Simulation summary

Compound	Space group	Case	Functional	Average DOS within approximately ±0.4 eV of the Fermi level [states/eV per atom]
Co<sub>3</sub>NiSi<sub>8</sub>	P4/mmm	Mn<sub>Co</sub> center (site 1 of 2), 1/12 substitution	LDA	0.350